Calculated properties

SrPtAl (space group P4/nmm); DFT-r2SCAN; N(EF) with SOC: 0.60 per eV per atom
AgRhTeO6 (space group P-31c); DFT-r2SCAN; ρλ along the worst axis: 73.7 ×10⁻¹⁶ Ω m²
langasite-type La3Ga5SnO14; DFT-r2SCAN; band gap Eg neglecting spin-orbit coupling (r2SCAN): 4.12 eV; vs experimental value: band gap 4.6 eV (langasite family)
LaRhSi (space group P2_1/c); DFT-r2SCAN; formation energy from the elements: -1.03 eV/atom